Computed values

formula, space group, method, result
CsKPbF6, P312, r2SCAN meta-GGA, E_hull 34 meV per atom; E_coh 3.67 eV per atom; ρ 3.84 g cm⁻³; formation energy with SOC -2.573 eV per atom
strontium digermanide, P63mc, r2SCAN meta-GGA, N_4d(E_F) of Sr in states/(eV·Sr atom) 0.070; N_4s(E_F) of Ge in states/(eV·Ge atom) 0.022; N_4p(E_F) of Ge in states/(eV·Ge atom) 0.050
HfAsSe, Immm, r2SCAN meta-GGA, interband imaginary permittivity ε″ at 3 eV 12; interband imaginary permittivity ε″ at 5 eV 11
LaCrIrO6, P-31c, r2SCAN+U, Cr quadrupolar coupling constant C_Q (absolute value) 2.01 MHz; Cr NQR frequency ν_NQR (highest line) 1.01 MHz; V_zz(O) 6.00 ×10²¹ V/m²; EFG asymmetry parameter η at the O site 0.20; O quadrupolar coupling constant C_Q (absolute value) 3.71 MHz; O NQR frequency ν_NQR (highest line) 1.11 MHz
Rb3PrTb2Se6, C2/m, r2SCAN+rVV10, VB1–VB2 splitting 0.00 eV
Ni14PtGe, Amm2, r2SCAN meta-GGA, absolute local spin moment on Pt including SOC 0.19 μB; net spin moment with SOC 9.82 μB per formula unit
CaRuAsF, P4/nmm, r2SCAN meta-GGA, small-sphere absorption in water over the 400–700 nm range 15 μm²/μm³; small-sphere absorption in water over the 700–1350 nm range 3.9 μm²/μm³
AgSnF5, C2/c, GW (G0W0@r2SCAN), Z factor at the valence band edge 0.77; renormalisation factor Z at the conduction-band minimum 0.86
Sr2Fe2Ge2C, C2/m, r2SCAN meta-GGA, bulk modulus K 48 GPa
Mg6Rh5Ga, Immm, r2SCAN meta-GGA, width of the hyperbolic region 0.00 eV; avg. Im ε_inter for λ from 800 to 2500 nm 41
CaFeF5, P21/c, r2SCAN+U, electron density-of-states effective mass 47 m₀; CB effective density of states at 300 K 8.1e+21 cm^-3; energy distance to the next-lowest conduction band with the same spin orientation 0.00 eV; effective mass of holes 10 m₀; DOS effective mass m*_DOS (holes) 11 m₀; valence-band effective DOS at 300 K 9.6e+20 cm^-3
Y4CTe2Se, P2/m, r2SCAN meta-GGA, elastic modulus c11 137 GPa; elastic modulus c12 35.9 GPa; elastic modulus c13 50.1 GPa; elastic modulus c22 148 GPa; elastic modulus c23 51.0 GPa; elastic modulus c33 138 GPa